crystal; space group; method; result
monoclinic La2Co3Al9; #15; r²SCAN; "EFG Vzz (La) 1.04 ×10²¹ V/m²; EFG asymmetry parameter η at the La site 0.48; magnitude of the La quadrupole coupling constant 5.17 MHz; highest La NQR frequency 1.08 MHz"
YCoNiGa2; I-4m2; r²SCAN; "EFG Vzz (Y) -3.81 ×10²¹ V/m²; EFG asymmetry parameter η at the Y site 0.04; EFG Vzz (Co) -0.39 ×10²¹ V/m²; EFG asymmetry parameter η at the Co site 0.07; magnitude of the Co quadrupole coupling constant 3.92 MHz; highest Co NQR frequency 0.839 MHz"
orthorhombic BaAgCuS2; #67; r²SCAN; "EFG Vzz (Cu) -8.99 ×10²¹ V/m²; EFG asymmetry parameter η at the Cu site 0.33; magnitude of the Cu quadrupole coupling constant 47.8 MHz; highest Cu NQR frequency 24.3 MHz; EFG Vzz (S) 3.74 ×10²¹ V/m²; EFG asymmetry parameter η at the S site 0.47"
Zr2NbAl; Cmcm; r²SCAN; "EFG Vzz (Zr) 3.93 ×10²¹ V/m²; EFG asymmetry parameter η at the Zr site 0.28; magnitude of the Zr quadrupole coupling constant 16.7 MHz; highest Zr NQR frequency 4.94 MHz; EFG Vzz (Nb) -2.27 ×10²¹ V/m²; EFG asymmetry parameter η at the Nb site 0.34"
orthorhombic LaMn2GeN; #63; r²SCAN; "EFG Vzz (La) -8.02 ×10²¹ V/m²; EFG asymmetry parameter η at the La site 0.00; magnitude of the La quadrupole coupling constant 39.9 MHz; highest La NQR frequency 8.56 MHz; EFG Vzz (Mn) -4.54 ×10²¹ V/m²; EFG asymmetry parameter η at the Mn site 0.74"
trigonal CaGaIO6; #163; r²SCAN; "EFG Vzz (Ca) -1.43 ×10²¹ V/m²; EFG asymmetry parameter η at the Ca site 0.00; magnitude of the Ca quadrupole coupling constant 1.41 MHz; highest Ca NQR frequency 0.302 MHz; EFG Vzz (Ga) 2.25 ×10²¹ V/m²; EFG asymmetry parameter η at the Ga site 0.00"
trigonal BaLa4Ti4O15; #165; r²SCAN; "EFG Vzz (Ba) 4.37 ×10²¹ V/m²; EFG asymmetry parameter η at the Ba site 0.00; magnitude of the Ba quadrupole coupling constant 24.9 MHz; highest Ba NQR frequency 12.5 MHz"
UCo4B4; P42/nmc; r²SCAN; "EFG Vzz (Co) -2.14 ×10²¹ V/m²; EFG asymmetry parameter η at the Co site 0.49; magnitude of the Co quadrupole coupling constant 21.7 MHz; highest Co NQR frequency 4.54 MHz; EFG Vzz (B) -0.75 ×10²¹ V/m²; EFG asymmetry parameter η at the B site 0.15"